Computed values

| Formula | Symmetry | Case | Functional | Remark | Result |
|---|---|---|---|---|---|
| GaTaO4 | I41md | (110) surface, 11.6 Å film | hybrid DFT (HSE06) | - | electron affinity 4.74 eV |
| ZrCu9Zn2 | C2/m | neutral Zr-on-Zn antisite, 36-atom cell, from the pure elements | DFT (LDA) | doubtful: it includes the strain energy of another functional's geometry | formation energy -1.40 eV |
| K2NiF4-type Ca2SiO4 | I4/mmm | Mg substituting for Ca, 1 in 10 | hybrid DFT (HSE06) | - | theoretical widest gap near the Fermi level 6.259 eV; theoretical gap between filled and empty levels 6.259 eV |
| Au5Ag | No. 187 | Pt substituting for Ag, sublattice concentration 1/4 | hybrid DFT (HSE06) | - | substitution energy 0.14 eV |
| Ti4AgZn | No. 123 | (110) slab, 8.3-Å-thick slab | DFT (r2SCAN) | - | mean distance to the nearest neighbour 2.728 Å; distance between the film's outermost nuclei 6.617 Å; shortest distance between two atoms 2.687 Å |
| La2IrRh3Ga4 | P-4m2 | - | HISS | - | density of states within about 0.4 eV of the Fermi level 0.400 states/eV per atom |
| wolframite-type ScTaO4 | - | Sn substituting for Sc, sublattice concentration 1/4 | hybrid DFT (HSE06) | - | substitution energy 7.42 eV |
| NbSn4S8Se2 | P-3m1 | Cl substituting for Se, 1 in 6 | r2SCAN+D3(BJ) | - | lattice constant a 3.648 Å; lattice constant c 29.87 Å; mean distance from the doped site to its 3 nearest neighbours 2.740 Å; change in volume per atom 0.200 % |
| IrNiCu4Ag | No. 8 | - | hybrid DFT (HSE06) | - | formation energy 0.20 eV per atom |
| V2Al3 | No. 213 | (001) slab, 8.3-Å-thick slab | DFT (r2SCAN) | - | mean distance to the nearest neighbour 2.540 Å; distance between the film's outermost nuclei 7.516 Å; shortest distance between two atoms 2.278 Å |
| NaPdPS4 | No. 69 | - | B1WC | - | theoretical widest gap near the Fermi level 2.209 eV; theoretical gap between filled and empty levels 2.209 eV |
| Ba2PtInO6 | No. 225 | neutral vacancy on the O sublattice, simulation box of 30 atoms | hybrid DFT (HSE06) | - | density of states within about 0.4 eV of the Fermi level 0.386 states/eV per atom |